orthorhombic CaAu intermetallic (space group Cmcm), neutral calcium vacancy defect (v_Ca), 24-atom supercell, Au-rich conditions
functional: PET-OMat-S (machine-learned potential)
formation energy E_f: 0.5 eV

Pd8CuIn2, (100) film, about 13 Å thick (on the ordered crystal's own axes)
functional: r2SCAN
electronic DOS in a window of about ±0.2 eV centered on the Fermi energy: 0.525 states/eV per atom

rhombohedral Mn3Fe4 intermetallic (space group R3), iron-site ruthenium (Ru_Fe) (site 2 of 2), 1 of 20 replaced
functional: rMS-RPBEl
remark: doubtful: it includes the strain energy of another functional's geometry
substitutional energy: 4.7 eV

orthorhombic Cu2HgGeTe2S2 (space group Fmm2)
functional: optB88-vdW
average volume per atom: 25 Å^3/atom

monoclinic Cu11Ga3 intermetallic (space group Pm), gallium-site silicon (Si_Ga) (site 1 of 2), 1 of 6 replaced
functional: r2SCAN+D3(BJ)
electronic DOS in a window of about ±0.4 eV centered on the Fermi energy: 0.277 states/eV per atom

orthorhombic Sr2Au2Al intermetallic (space group Fdd2), (100)-oriented surface, thickness t = 10.8 Å
functional: HSE06
remark: doubtful: it includes the strain energy of another functional's geometry
surface energy σ: 0.7 J m⁻²

tetragonal Cr3Si4 (chromium silicide) (space group I4/mmm), (110)-oriented surface, thickness t = 4.3 Å
functional: LDA
magnetic moment: 0.0 Bohr magnetons per atom

orthorhombic Hf2PdSi2 (hafnium palladium silicide) (space group Immm)
functional: r2SCAN
unit cell dimension a: 3.794 Å
b: 5.371 Å
c-axis lattice parameter: 8.086 Å